First-principles data

Calculations on tetragonal Ni₂Co₂Fe₃Al in I4mm, no. 107 with revPBE (remark: doubtful: it includes the strain energy of another functional's geometry) yield an energy of mixing from Fe2CoNi and Al2CoNi in the P4/mmm structure of -16.45 meV/atom.